Computed values

C11H14ClNOS (P21) by r²SCAN+rVV10 -> V_zz(Cl) 34.6 ×10²¹ V/m², η of the EFG at Cl 0.14, magnitude of the Cl quadrupole coupling constant 68.4 MHz, frequency of the uppermost Cl NQR line 34.3 MHz
GaIn₂Y₅ (Pbam, No. 55) by DFT-r2SCAN -> V_zz(In) 12.0 ×10²¹ V/m², η of the EFG at In 0.16, magnitude of the In quadrupole coupling constant 223 MHz, frequency of the uppermost In NQR line 37.1 MHz, V_zz(Ga) 5.28 ×10²¹ V/m², η of the EFG at Ga 0.52
MgIn2GeO6 (R3) by DFT-r2SCAN -> V_zz(Mg) 0.50 ×10²¹ V/m², η of the EFG at Mg 0.00, magnitude of the Mg quadrupole coupling constant 2.41 MHz, frequency of the uppermost Mg NQR line 0.724 MHz, V_zz(Ge) 0.58 ×10²¹ V/m², η of the EFG at Ge 0.00
Sc3NiN (Cmcm) by DFT-r2SCAN -> V_zz(Ni) 1.78 ×10²¹ V/m², η of the EFG at Ni 0.06, magnitude of the Ni quadrupole coupling constant 6.96 MHz, frequency of the uppermost Ni NQR line 3.48 MHz, V_zz(N) -0.42 ×10²¹ V/m², η of the EFG at N 0.40
BeI₄Li₂ (I4̄2m, No. 121) by r²SCAN+rVV10 -> V_zz(Li) 0.032 ×10²¹ V/m², η of the EFG at Li 0.50, magnitude of the Li quadrupole coupling constant 0.031 MHz, frequency of the uppermost Li NQR line 0.016 MHz, V_zz(Be) -0.012 ×10²¹ V/m², η of the EFG at Be 0.00
CNiY₂Zn (P4/mmm, No. 123) by DFT-r2SCAN -> V_zz(Zn) -2.50 ×10²¹ V/m², η of the EFG at Zn 0.00, magnitude of the Zn quadrupole coupling constant 7.37 MHz, frequency of the uppermost Zn NQR line 2.21 MHz, V_zz(C) -1.96 ×10²¹ V/m², η of the EFG at C 0.00
Mg2Pd3Cu (P-3m1) by DFT-r2SCAN -> V_zz(Mg) 0.12 ×10²¹ V/m², η of the EFG at Mg 0.00, magnitude of the Mg quadrupole coupling constant 0.598 MHz, frequency of the uppermost Mg NQR line 0.179 MHz, V_zz(Cu) -0.29 ×10²¹ V/m², η of the EFG at Cu 0.00
Hf₂MgNa₂Te₆ (C2/m, No. 12) by r²SCAN+rVV10 -> V_zz(Na) 0.132 ×10²¹ V/m², η of the EFG at Na 0.68, magnitude of the Na quadrupole coupling constant 0.331 MHz, frequency of the uppermost Na NQR line 0.178 MHz, V_zz(Mg) -0.35 ×10²¹ V/m², η of the EFG at Mg 0.45
Ag₅ScSe₄ (C2/m, No. 12) by DFT-r2SCAN -> V_zz(Sc) 1.04 ×10²¹ V/m², η of the EFG at Sc 0.26, magnitude of the Sc quadrupole coupling constant 5.54 MHz, frequency of the uppermost Sc NQR line 1.18 MHz
FeO₁₂P₃SrTi (R3c, No. 161) by r²SCAN+U -> V_zz(Ti) -0.53 ×10²¹ V/m², η of the EFG at Ti 0.00, magnitude of the Ti quadrupole coupling constant 3.14 MHz, frequency of the uppermost Ti NQR line 0.673 MHz, V_zz(P) -1.61 ×10²¹ V/m², η of the EFG at P 0.95
O₆Sc₃Zr (P2₁/m, No. 11) by DFT-r2SCAN -> V_zz(Zr) 2.05 ×10²¹ V/m², η of the EFG at Zr 0.83, magnitude of the Zr quadrupole coupling constant 8.73 MHz, frequency of the uppermost Zr NQR line 2.38 MHz
ordered Mg₀.₅Zn₀.₅Ni₃N (Fm3̄m, No. 225) by DFT-r2SCAN -> V_zz(N) 0.00 ×10²¹ V/m²
Br₅CdK₂Li (Cmc2₁, No. 36) by r²SCAN+rVV10 -> V_zz(Li) 0.102 ×10²¹ V/m², η of the EFG at Li 0.64, magnitude of the Li quadrupole coupling constant 0.098 MHz, frequency of the uppermost Li NQR line 0.052 MHz, V_zz(Cd) -5.95 ×10²¹ V/m², η of the EFG at Cd 0.53
CdLa₄Ru (F4̄3m, No. 216) by DFT-r2SCAN -> V_zz(Ru) 6.48 ×10²¹ V/m², η of the EFG at Ru 0.00, magnitude of the Ru quadrupole coupling constant 72.1 MHz, frequency of the uppermost Ru NQR line 21.6 MHz, V_zz(Cd) -0.97 ×10²¹ V/m², η of the EFG at Cd 0.00
HfPd7P2 (I4/mmm) by DFT-r2SCAN -> V_zz(Hf) -1.39 ×10²¹ V/m², η of the EFG at Hf 0.00, magnitude of the Hf quadrupole coupling constant 113 MHz, frequency of the uppermost Hf NQR line 24.3 MHz, V_zz(P) 2.11 ×10²¹ V/m², η of the EFG at P 0.00
Y4Sc2C3S3 (C2/c) by DFT-r2SCAN -> V_zz(Sc) 1.11 ×10²¹ V/m², η of the EFG at Sc 0.27, magnitude of the Sc quadrupole coupling constant 5.91 MHz, frequency of the uppermost Sc NQR line 1.26 MHz
CRu₂Sn₂Y₂ (C2/m, No. 12) by DFT-r2SCAN -> V_zz(Sn) 14.1 ×10²¹ V/m², η of the EFG at Sn 0.22, V_zz(C) -3.71 ×10²¹ V/m², η of the EFG at C 0.25
H₆K₂O₁₀SeTe (C2/c, No. 15) by DFT-r2SCAN -> V_zz(K) 0.95 ×10²¹ V/m², η of the EFG at K 0.36, magnitude of the K quadrupole coupling constant 1.39 MHz, frequency of the uppermost K NQR line 0.709 MHz, V_zz(Te) -1.86 ×10²¹ V/m², η of the EFG at Te 0.94
MnNiP₆ (C2/m, No. 12) by DFT-r2SCAN -> V_zz(Mn) -4.77 ×10²¹ V/m², η of the EFG at Mn 0.65, magnitude of the Mn quadrupole coupling constant 38.0 MHz, frequency of the uppermost Mn NQR line 10.7 MHz, V_zz(Ni) -2.47 ×10²¹ V/m², η of the EFG at Ni 0.53
SrGeO3 (Pm-3m) by DFT-r2SCAN -> V_zz(Sr) 0.00 ×10²¹ V/m², V_zz(Ge) 0.00 ×10²¹ V/m², V_zz(O) 13.0 ×10²¹ V/m², η of the EFG at O 0.00, magnitude of the O quadrupole coupling constant 8.06 MHz, frequency of the uppermost O NQR line 2.42 MHz
BLaNRu (P4/nmm, No. 129) by DFT-r2SCAN -> V_zz(La) -4.06 ×10²¹ V/m², η of the EFG at La 0.00, magnitude of the La quadrupole coupling constant 20.2 MHz, frequency of the uppermost La NQR line 4.34 MHz, V_zz(Ru) 9.14 ×10²¹ V/m², η of the EFG at Ru 0.00
CuNaO (I4/mmm, No. 139) by DFT-r2SCAN -> V_zz(Na) -1.51 ×10²¹ V/m², η of the EFG at Na 0.71, magnitude of the Na quadrupole coupling constant 3.78 MHz, frequency of the uppermost Na NQR line 2.05 MHz, V_zz(Cu) -8.75 ×10²¹ V/m², η of the EFG at Cu 0.11
AcF₆In (Fm3̄m, No. 225) by DFT-r2SCAN -> V_zz(In) 0.00 ×10²¹ V/m², V_zz(Ac) 0.00 ×10²¹ V/m², V_zz(F) 8.11 ×10²¹ V/m², η of the EFG at F 0.00
HfSb₂Sn₄Zr₂ (C2, No. 5) by DFT-r2SCAN -> V_zz(Hf) -2.34 ×10²¹ V/m², η of the EFG at Hf 0.12, magnitude of the Hf quadrupole coupling constant 190 MHz, frequency of the uppermost Hf NQR line 40.7 MHz, V_zz(Zr) -2.10 ×10²¹ V/m², η of the EFG at Zr 0.24
Ba3Zn3Ge2 (Cmcm) by DFT-r2SCAN -> V_zz(Ge) 7.00 ×10²¹ V/m², η of the EFG at Ge 0.47, magnitude of the Ge quadrupole coupling constant 33.2 MHz, frequency of the uppermost Ge NQR line 5.43 MHz
CInLa₂Y (P4/mmm, No. 123) by DFT-r2SCAN -> V_zz(La) -30.1 ×10²¹ V/m², η of the EFG at La 0.10, magnitude of the La quadrupole coupling constant 150 MHz, frequency of the uppermost La NQR line 32.1 MHz, V_zz(Y) -23.8 ×10²¹ V/m², η of the EFG at Y 0.00
CuPdS2 (Pmna) by DFT-r2SCAN -> V_zz(Cu) 2.51 ×10²¹ V/m², η of the EFG at Cu 0.19, magnitude of the Cu quadrupole coupling constant 13.3 MHz, frequency of the uppermost Cu NQR line 6.71 MHz, V_zz(S) 4.74 ×10²¹ V/m², η of the EFG at S 0.26
AsFS₅ (P1, No. 1) by r²SCAN+rVV10 -> V_zz(As) 27.4 ×10²¹ V/m², η of the EFG at As 0.85, magnitude of the As quadrupole coupling constant 206 MHz, frequency of the uppermost As NQR line 115 MHz, V_zz(F) 18.1 ×10²¹ V/m², η of the EFG at F 0.02
C₁₆H₁₇NO₄S₂ (P1̄, No. 2) by r²SCAN+rVV10 -> V_zz(N) -7.81 ×10²¹ V/m², η of the EFG at N 0.14, magnitude of the N quadrupole coupling constant 3.86 MHz, frequency of the uppermost N NQR line 3.03 MHz
MgFeB4 (Pbam) by DFT-r2SCAN -> V_zz(Mg) -0.47 ×10²¹ V/m², η of the EFG at Mg 0.08, magnitude of the Mg quadrupole coupling constant 2.25 MHz, frequency of the uppermost Mg NQR line 0.673 MHz, V_zz(Fe) -3.84 ×10²¹ V/m², η of the EFG at Fe 0.72
Ag₂Mg₅Ni (Pbam, No. 55) by DFT-r2SCAN -> V_zz(Ni) 0.87 ×10²¹ V/m², η of the EFG at Ni 0.36, magnitude of the Ni quadrupole coupling constant 3.42 MHz, frequency of the uppermost Ni NQR line 1.75 MHz, V_zz(Ag) 3.31 ×10²¹ V/m², η of the EFG at Ag 0.21
K2TlGeBr5 (Cmc21) by r²SCAN+rVV10 -> V_zz(Tl) 8.48 ×10²¹ V/m², η of the EFG at Tl 0.23, V_zz(Ge) -4.23 ×10²¹ V/m², η of the EFG at Ge 0.86, magnitude of the Ge quadrupole coupling constant 20.1 MHz, frequency of the uppermost Ge NQR line 3.13 MHz